1. tetragonal TaCo2B2 (I4/mmm, no. 139), -0.75% biaxial strain in the (110) plane: SevenNet-l3i5 (machine-learned potential) volume 9.6 Å³/atom
2. cubic ScTa2 (Fd-3m, no. 227): LDA volume 19.4 Å³/atom
3. rhombohedral CaCrF6 (R-3m, no. 166), on the lattice of SrCrF6: PBEsol total magnetic moment per atom 0.25 μ_B/atom
4. hexagonal NiCo2Sn2 (P-6m2, no. 187): PBEsol (remark: not the ground state) frequency of the lowest Γ-point optical mode (negative values denote imaginary frequencies) 76.51 cm^-1
5. orthorhombic SiTe (Cmc2_1, no. 36): HSE06+D3(BJ) calculated band gap E_g 1.17 eV; vs experiment: SiTe (amorphous): optical gap 1.24 eV (mobility edge to mobility edge transition, pump-probe reflectivity)
6. trigonal MgScHf (P3m1, no. 156): r2SCAN (remark: doubtful) ab-plane electron-phonon resistivity at 300 K 107.1 micro-ohm cm, c-axis resistivity due to electron-phonon scattering at 300 K 335.7 micro-ohm cm, electron-phonon coupling constant λ 0.437, mean free path of electrons at 300 K 2.108 nm
7. rhombohedral GaAlB2N4 (R3m, no. 160), +2% biaxial strain in the (0001) plane: r2SCAN volume 8.7 Å³/atom
8. tetragonal PbHg2Zn2Se5 (I-4m2, no. 119): mBEEF (remark: doubtful) directional harmonic mean hole mass ⟨1/m_h*⟩⁻¹ 0.935 m0
9. orthorhombic ScVO4 (Cmcm, no. 63): PET-OMAD-S+D3(BJ) (machine-learned potential) G_H 49.73 GPa, Young's modulus E in the Hill approximation 125.7 GPa, relative energy E_rel (reference: I41/amd structure) 33.86 meV per atom, Hill-averaged Poisson ratio 0.264, aggregate compressional wave velocity V_P 6.652 km s⁻¹, transverse sound velocity v_t of the polycrystalline aggregate 3.766 km s⁻¹
10. monoclinic Ti4RuIrSi4 (C2/m, no. 12): optB88-vdW volume 14.9 Å³/atom
11. rhombohedral InAl2BP4 (R3m, no. 160), at 8 GPa: mBEEF volume 18.0 Å³/atom
12. BeS (P-3m1), -3% biaxial strain in the (0001) plane: r2SCAN+D3(BJ) frequency of the lowest Γ-point optical mode (negative values denote imaginary frequencies) 176.2 cm^-1
13. rhombohedral CaNiCu2 (R3m, no. 160): LDA volume 16.4 Å³/atom
14. orthorhombic BaCaMo4O8 (Amm2, no. 38): r2SCAN+D3(BJ) volume 11.8 Å³/atom
15. monoclinic Cd2Hg3STe4 (Cm, no. 8), -2.4% uniaxial strain along [010]: r2SCAN frequency of the lowest Γ-point optical mode (negative values denote imaginary frequencies) 15.35 cm^-1
16. cubic Ba2LuAsO6 (Fm-3m, no. 225): r2SCAN CBM effective mass 0.39 m0
17. tetragonal Ba2Co2OSe2F2 (I4/mmm, no. 139): HSE06 frequency of the lowest Γ-point optical mode (negative values denote imaginary frequencies) 65.38 cm^-1
18. GaAlS3 (Cc): PET-OMat-S (machine-learned potential) frequency of the lowest Γ-point optical mode (negative values denote imaginary frequencies) 86.64 cm^-1
19. rhombohedral BaSnTe2 (R-3m, no. 166): PBEsol directional harmonic mean hole mass ⟨1/m_h*⟩⁻¹ 0.311 m0, G_H 20.06 GPa, Young's modulus E in the Hill approximation 51.18 GPa, C11 61.33 GPa, C12 17.42 GPa
20. tetragonal Cs2AgBr (P4/mmm, no. 123): SevenNet-l3i5 (machine-learned potential) (remark: without LO-TO splitting) highest phonon wavenumber at q = 0 (without LO–TO splitting) 73 cm^-1
21. orthorhombic W2CuRuIr2Rh2 (C222, no. 21): OFR2 (remark: doubtful: it includes the strain energy of another functional's geometry) formation energy -0.16 eV per atom
22. LiScTe2 (P-3m1): LDA formation energy -1.23 eV per atom
23. rhombohedral AgZnSH (R-3m, no. 166): MS0 (remark: doubtful) CBM effective mass 0.50 m0
24. trigonal Ti3NbAl2 (P-3m1, no. 164): PBEsol (remark: without LO-TO splitting) highest phonon wavenumber at q = 0 (without LO–TO splitting) 353 cm^-1
25. triclinic WOCl4 (P-1, no. 2): rVV10 formation energy -1.37 eV per atom; vs experiment: WOCl4 (I4): formation enthalpy -671 kJ/mol (298 K)
26. CaMgAsO4F (C2/c), at 4 GPa: HSE06 calculated band gap E_g 6.55 eV
27. cubic Mg4TeSe3 (Pm-3m, no. 221), +2% biaxial strain in the (111) plane: HISS calculated band gap E_g 2.18 eV
28. tetragonal Mg5Y3 (I4/mmm, no. 139), on the lattice of Mg5Sc3: MS2 D(E) averaged from about 0.2 eV below to about 0.2 eV above E_F 0.694 states/eV per atom
29. PtCu3 (Pm-3m), +2% uniaxial strain along [110]: BLYP (remark: without LO-TO splitting) highest phonon wavenumber at q = 0 (without LO–TO splitting) 214 cm^-1
30. BaSrZnMoO6 (F-43m): LDA Hill-averaged Poisson ratio 0.292, aggregate compressional wave velocity V_P 6.415 km s⁻¹, transverse sound velocity v_t of the polycrystalline aggregate 3.478 km s⁻¹, elastic Debye temperature θ_D 498.5 K
31. RaPbSO6 (P312): r2SCAN (remark: doubtful) directional harmonic mean hole mass ⟨1/m_h*⟩⁻¹ 5.295 m0
32. orthorhombic SnSi7C2Ge6 (Imm2, no. 44): MACE-MPA-0 (machine-learned potential) volume 19.3 Å³/atom